DFT results

r2SCAN gives P substituting for C in YRu2Zn2C (P4/mmm) (1 in 4) a mean density of states in a window of roughly ±0.4 eV centred on E$_F$ of 0.364 states/eV per atom.